First-principles data

With DD-PBE0 on HSE06 geometries, we obtain for Na on Al's site in wurtzite AlN in P63mc (charge 0, spin 1, about Cs symmetry, nucleus: N with 3 Al at 1.81 to 1.82 Å and 1 Na at 2.15 Å, 3.6 Å from the atom with the most spin) an a_iso(¹⁴N) of 1.14 MHz, an axial part b of the ¹⁴N hyperfine interaction (A∥ = a_iso + 2b) of 1.53 MHz, a ¹⁴N nuclear quadrupole coupling constant of -0.39 MHz and a net spin within the atom's Voronoi cell of 0.063 electrons.

Calculations on the silicon–vacancy complex (Si(B)–V(B)) in zinc-blende boron nitride (charge 0, spin 1, about Cs symmetry, nucleus: N with 3 B at 1.52 to 1.53 Å, with the most spin) with DD-PBE0 on HSE06 geometries yield an a_iso(¹⁴N) of 25.4 MHz, an axial part b of the ¹⁴N hyperfine interaction (A∥ = a_iso + 2b) of 18.0 MHz, a ¹⁴N nuclear quadrupole coupling constant of 2.65 MHz and a net spin within the atom's Voronoi cell of 0.674 electrons.

Calculations on Be on Ga's site next to Zn on Ga's site in wurtzite GaN in P63mc (charge -1, spin 1/2, about C1 symmetry, nucleus: N with 1 Be at 1.81 Å, 2 Ga at 1.95 to 1.96 Å and 1 Zn at 2.30 Å, with the most spin) with DD-PBE0 on HSE06 geometries yield an a_iso(¹⁴N) of 19.4 MHz, an axial part b of the ¹⁴N hyperfine interaction (A∥ = a_iso + 2b) of 30.3 MHz, a ¹⁴N nuclear quadrupole coupling constant of 4.49 MHz and a net spin within the atom's Voronoi cell of 0.646 electrons.